First-principles data

According to DFT-r2SCAN, Rb2Cu3InF12 (space group C2/m) has a mean Bader basin volume (Rb) of 29.5 Å³, a mean Bader basin volume (Cu) of 8.0 Å³, a mean Bader basin volume (In) of 11.4 Å³ and a mean Bader basin volume (F) of 14.9 Å³.
At the DFT-r2SCAN level, CrNb4C2S4 (space group P2/m) shows a mean Bader basin volume (Cr) of 9.9 Å³, a mean Bader basin volume (Nb) of 11.8 Å³, a mean Bader basin volume (C) of 11.9 Å³ and a mean Bader basin volume (S) of 21.1 Å³.
According to DFT-r2SCAN, Hf2Pd3CuAl2 (space group P3m1) has a mean Bader basin volume (Hf) of 14.0 Å³, a mean Bader basin volume (Pd) of 23.0 Å³, a mean Bader basin volume (Cu) of 17.1 Å³ and a mean Bader basin volume (Al) of 8.6 Å³.
According to r²SCAN+rVV10, Ba3InS4Cl (space group I4/mcm) has a mean Bader basin volume (Ba) of 26.0 Å³, a mean Bader basin volume (In) of 17.6 Å³, a mean Bader basin volume (S) of 31.7 Å³ and a mean Bader basin volume (Cl) of 28.4 Å³.
At the DFT-r2SCAN level, KTl(SH)2 (space group I4/m) shows a mean Bader basin volume (K) of 21.1 Å³, a mean Bader basin volume (Tl) of 31.5 Å³, a mean Bader basin volume (H) of 6.4 Å³ and a mean Bader basin volume (S) of 30.9 Å³.
At the DFT-r2SCAN level, LaRu2Ga2 (space group I4/mmm) shows a mean Bader basin volume (La) of 21.0 Å³, a mean Bader basin volume (Ru) of 21.4 Å³ and a mean Bader basin volume (Ga) of 15.7 Å³.
According to DFT-r2SCAN, Pd12Au6Sb (space group R-3) has a mean Bader basin volume (Pd) of 15.2 Å³, a mean Bader basin volume (Au) of 17.2 Å³ and a mean Bader basin volume (Sb) of 16.5 Å³.
According to DFT-r2SCAN, Ni2Pd2Zn3 (space group R-3m) has a mean Bader basin volume (Ni) of 12.2 Å³, a mean Bader basin volume (Pd) of 16.1 Å³ and a mean Bader basin volume (Zn) of 11.0 Å³.
According to r²SCAN+rVV10, NaSeO2 (space group P2/c) has a mean Bader basin volume (Na) of 8.4 Å³, a mean Bader basin volume (Se) of 18.9 Å³ and a mean Bader basin volume (O) of 16.8 Å³.
According to DFT-r2SCAN, RbSc(SO4)2 (space group P-3m1) has a mean Bader basin volume (Rb) of 26.6 Å³, a mean Bader basin volume (Sc) of 8.3 Å³, a mean Bader basin volume (S) of 3.5 Å³ and a mean Bader basin volume (O) of 16.9 Å³.
At the DFT-r2SCAN level, ScRuH (space group Pmma) shows a mean Bader basin volume (Sc) of 10.0 Å³, a mean Bader basin volume (Ru) of 21.2 Å³ and a mean Bader basin volume (H) of 4.5 Å³.
According to DFT-r2SCAN, In2S3 (space group I41/amd) has a mean Bader basin volume (In) of 16.4 Å³ and a mean Bader basin volume (S) of 29.2 Å³.
At the DFT-r2SCAN level, AgCd2AlO4 (space group I-42m) shows a mean Bader basin volume (Ag) of 19.9 Å³, a mean Bader basin volume (Cd) of 16.3 Å³, a mean Bader basin volume (Al) of 3.6 Å³ and a mean Bader basin volume (O) of 14.6 Å³.
According to DFT-r2SCAN, HfTa4W (space group C2/m) has a mean Bader basin volume (Hf) of 15.6 Å³, a mean Bader basin volume (Ta) of 18.4 Å³ and a mean Bader basin volume (W) of 20.3 Å³.
According to DFT-r2SCAN, Y2NiRh4B4 (space group Fmmm) has a mean Bader basin volume (Y) of 14.2 Å³, a mean Bader basin volume (Ni) of 12.4 Å³, a mean Bader basin volume (Rh) of 16.4 Å³ and a mean Bader basin volume (B) of 9.0 Å³.
According to DFT-r2SCAN, ordered Mg0.875Zn0.125 (space group I4/mmm) has a mean Bader basin volume (Mg) of 17.6 Å³ and a mean Bader basin volume (Zn) of 46.8 Å³.
According to DFT-r2SCAN, Ca2NiIn3 (space group Pmm2) has a mean Bader basin volume (Ca) of 14.8 Å³, a mean Bader basin volume (Ni) of 23.2 Å³ and a mean Bader basin volume (In) of 31.5 Å³.
At the DFT-r2SCAN level, VNi4Ir (space group C2/m) shows a mean Bader basin volume (V) of 9.1 Å³, a mean Bader basin volume (Ni) of 10.8 Å³ and a mean Bader basin volume (Ir) of 16.4 Å³.
At the DFT-r2SCAN level, HfZrBiP (space group P63mc) shows a mean Bader basin volume (Hf) of 14.8 Å³, a mean Bader basin volume (Zr) of 15.1 Å³, a mean Bader basin volume (Bi) of 32.7 Å³ and a mean Bader basin volume (P) of 23.9 Å³.
At the DFT-r2SCAN level, Ti5MoZn2 (space group I4/mmm) shows a mean Bader basin volume (Ti) of 12.6 Å³, a mean Bader basin volume (Mo) of 25.9 Å³ and a mean Bader basin volume (Zn) of 19.7 Å³.
At the DFT-r2SCAN level, CaScO(AsO4) (space group C2/c) shows a mean Bader basin volume (Ca) of 12.5 Å³, a mean Bader basin volume (Sc) of 8.4 Å³, a mean Bader basin volume (As) of 7.6 Å³ and a mean Bader basin volume (O) of 15.1 Å³.
According to DFT-r2SCAN, KTi6S8 (space group P-3) has a mean Bader basin volume (K) of 21.7 Å³, a mean Bader basin volume (Ti) of 9.5 Å³ and a mean Bader basin volume (S) of 23.5 Å³.
According to r²SCAN+rVV10, Cs3TlNp2Se6 (space group C2/m) has a mean Bader basin volume (Cs) of 38.6 Å³, a mean Bader basin volume (Tl) of 31.9 Å³, a mean Bader basin volume (Np) of 21.1 Å³ and a mean Bader basin volume (Se) of 37.1 Å³.
At the r²SCAN+rVV10 level, AuGeTe (space group Pmn21) shows a mean Bader basin volume (Au) of 24.7 Å³, a mean Bader basin volume (Ge) of 17.9 Å³ and a mean Bader basin volume (Te) of 34.1 Å³.
According to DFT-r2SCAN, Sm3RuO7 (space group Amm2) has a mean Bader basin volume (Sm) of 15.2 Å³, a mean Bader basin volume (Ru) of 9.8 Å³ and a mean Bader basin volume (O) of 13.3 Å³.
At the r²SCAN+rVV10 level, Fr2EuAgBr6 (space group Fm-3m) shows a mean Bader basin volume (Fr) of 44.4 Å³, a mean Bader basin volume (Ag) of 18.4 Å³, a mean Bader basin volume (Eu) of 18.1 Å³ and a mean Bader basin volume (Br) of 38.5 Å³.
At the r²SCAN+rVV10 level, C8H20F4O4Te (space group P21) shows a mean Bader basin volume (C) of 8.3 Å³, a mean Bader basin volume (H) of 6.7 Å³, a mean Bader basin volume (O) of 12.3 Å³, a mean Bader basin volume (Te) of 14.2 Å³ and a mean Bader basin volume (F) of 15.6 Å³.
According to DFT-r2SCAN, ScPd8Te2 (space group Immm) has a mean Bader basin volume (Sc) of 10.0 Å³, a mean Bader basin volume (Pd) of 17.4 Å³ and a mean Bader basin volume (Te) of 20.1 Å³.
At the r²SCAN+U level, LaFeO4 (space group I41/amd) shows a mean Bader basin volume (La) of 17.7 Å³, a mean Bader basin volume (Fe) of 8.5 Å³ and a mean Bader basin volume (O) of 16.0 Å³.
According to DFT-r2SCAN, Sr3Ni3Ga8 (space group Immm) has a mean Bader basin volume (Sr) of 18.6 Å³, a mean Bader basin volume (Ni) of 17.0 Å³ and a mean Bader basin volume (Ga) of 20.5 Å³.
At the DFT-r2SCAN level, MnNiCuZn (space group F-43m) shows a mean Bader basin volume (Mn) of 11.2 Å³, a mean Bader basin volume (Ni) of 13.3 Å³, a mean Bader basin volume (Cu) of 12.8 Å³ and a mean Bader basin volume (Zn) of 12.0 Å³.
At the DFT-r2SCAN level, Bi2ScInO6 (space group R3) shows a mean Bader basin volume (Bi) of 19.0 Å³, a mean Bader basin volume (Sc) of 8.6 Å³, a mean Bader basin volume (In) of 11.8 Å³ and a mean Bader basin volume (O) of 13.8 Å³.